First-principles data

Q: What does r2SCAN give for tetragonal BaLaCuO₄ (I4mm)?
A: The average on-site force constant of Ba is 139 N/m, the average on-site force constant of La is 164 N/m, the average on-site force constant of Cu is 269 N/m and the average on-site force constant of O is 121 N/m.

Q: What does r2SCAN give for cubic CaCu₃Ga₂Sb₂O₁₂ (Pn3̄)?
A: The energy above the convex hull is 32 meV per atom, the cohesive energy per atom is 4.58 eV atom⁻¹, the density is 6.45 g/cm3 and the energy of formation including the spin-orbit interaction is -1.649 eV atom⁻¹.

Task: estimate the HSE06 with spin–orbit coupling result for triclinic AgBSe₂ (P1̄).
Answer: intrinsic σ/τ along the most conductive axis at 900 K 0.00040 ×10¹⁸ per Ω m s, undoped electrical conductivity normalised by relaxation time τ (second principal axis, 900 K) 0.00021 ×10¹⁸ per Ω m s and undoped electrical conductivity over relaxation time along the third principal axis at 900 K 7.1e-05 ×10¹⁸ per Ω m s

Q: What does r2SCAN+rVV10 give for orthorhombic In₃AsSe₃ (Pmn2₁)?
A: The average on-site force constant of In is 138 N/m, the average on-site force constant of As is 164 N/m and the average on-site force constant of Se is 109 N/m.

Q: What does r2SCAN+rVV10 and r2SCAN give for In5P3S3 (Pmm2)?
A: The C44 is 18.5 GPa, the C55 is 30.6 GPa and the C66 is 5.2 GPa.

Task: estimate the r2SCAN+U result for monoclinic Ca₂W₃O₈ (Cm) (remark: without LO-TO splitting).
Answer: top zone-centre optical mode 741 cm^-1

Task: estimate the r2SCAN+rVV10 result for monoclinic AsPO₄ (P2₁/m) (remark: has imaginary modes).
Answer: largest imaginary phonon frequency -72 cm^-1, phonon cut-off frequency ν_max 1230 cm^-1 and ωLO,max at Γ 1230 cm^-1

Task: estimate the r2SCAN result for monoclinic Zn₂Si₂AsP₃ (C2) (at 600 K).
Answer: lattice thermal conductivity κL in the a direction 10 W m-1 K-1, lattice thermal conductivity along the b axis 9.3 W m-1 K-1 and lattice thermal conductivity along [001] 11 W m-1 K-1

Q: What does HSE06 give for the Ge 3d5/2 core level of GeS2 (I-42d)?
A: The binding energy EB (E_VBM = 0) is 29.13 eV.

Task: estimate the r2SCAN+rVV10 result for orthorhombic Sr₂AlSbTe₅ (Cmc2₁) (at 300 K).
Answer: lattice thermal conductivity κL in the a direction 1.6 W m-1 K-1, lattice thermal conductivity along the b axis 0.52 W m-1 K-1 and lattice thermal conductivity along [001] 0.69 W m-1 K-1

Q: What does HSE06 with spin–orbit coupling give for holes in orthorhombic PNF₂ (Cmc2₁)?
A: The peak thermoelectric power factor per relaxation time at 300 K is 41 ×10¹⁰ W/(m K² s), the peak thermoelectric power factor per relaxation time at 600 K is 62 ×10¹⁰ W/(m K² s) and the peak thermoelectric power factor per relaxation time at 900 K is 72 ×10¹⁰ W/(m K² s).

Task: estimate the HSE06 with spin–orbit coupling result for electrons in tetragonal Cs₃Mg₂Cl₇ (I4/mmm).
Answer: Seebeck coefficient S at T = 600 K and doping concentration 1e+18 cm⁻³ -481 uV/K, Seebeck coefficient S at T = 600 K and doping concentration 1e+19 cm⁻³ -286 uV/K and Seebeck coefficient S at T = 600 K and doping concentration 1e+20 cm⁻³ -115 uV/K